Computed values

| formula | symmetry | method | remark | formation enthalpy [eV atom⁻¹] |
|---|---|---|---|---|
| orthorhombic hafnium sulfide HfS2 | No. 29 | MACE-MPA-0 (machine-learned potential) | - | -1.4 |
| monoclinic vanadium bismuth oxide VBiO5 | No. 15 | rSCAN | doubtful: it includes the strain energy of another functional's geometry | -1.6 |
| Au2SiSe3 | Cmc21 | PET-OMAD-S (machine-learned potential) | - | -0.1 |
| Sb3AlPAs3 | R3m | r2SCAN | doubtful: it relaxed to a cell whose proportions differ from the given one's by over 8% | 0.0 |
| ZnSnSeO6 | P312 | r2SCAN | - | -1.1 |
| orthorhombic Ga3AlNAs3 | No. 25 | r²SCAN+SOC | doubtful: it includes the strain energy of another functional's geometry | -0.4 |
| ScIn3GaN5 | R3m | PBEsol | - | -0.4 |
| orthorhombic BaAl2S2Se2 | No. 66 | r2SCAN | - | -1.6 |
| cubic Ta-Nb-Al compound TaNbAl4 | No. 216 | WC | - | -0.2 |
| tetragonal Mg-Zr-Zn compound MgZr4Zn | No. 123 | r²SCAN+SOC | - | -0.1 |
| tetragonal Ba4PBiO | No. 107 | optB86b-vdW | doubtful: it includes the strain energy of another functional's geometry | -1.6 |
| monoclinic Li2ZnScInSe4S | No. 8 | r2SCAN | - | -1.3 |
| TaIrSi | F-43m | PET-OMat-S (machine-learned potential) | - | -0.7 |
| tetragonal Sr4AsBiO | No. 107 | LDA | doubtful: it includes the strain energy of another functional's geometry | -1.7 |
| RhIn2 | I4/mcm | SevenNet-0 (machine-learned potential) | - | -0.4 |
| tetragonal Hf-Ti-Zn compound HfTi2Zn | No. 123 | HSE06 | - | 0.0 |
| PbSn4O9 | C2 | HSE06 | - | -1.4 |
| cubic Cr-Rh compound CrRh3 | No. 221 | HSE06 | doubtful: it includes the strain energy of another functional's geometry | -0.2 |
| orthorhombic iron cobalt boride FeCoB | No. 46 | TM | - | -0.3 |
| orthorhombic La-Au-Ag compound La2AuAg3 | No. 25 | vdW-DF-cx | - | -0.4 |
| triclinic mercury thallium fluoride HgTlF6 | No. 2 | PET-MAD-S 1.6 (machine-learned potential) | doubtful: it includes the strain energy of another functional's geometry | -1.6 |
| orthorhombic calcium ytterbium cobalt germanide CaYbCo4Ge4 | No. 65 | HSE06 | - | -0.3 |
| monoclinic sodium lanthanum bismuth selenide Na2LaBiSe4 | No. 10 | r²SCAN+SOC | - | -1.4 |
| rhombohedral magnesium cadmium zinc telluride MgCd2ZnTe4 | No. 160 | HSE06 | - | -0.7 |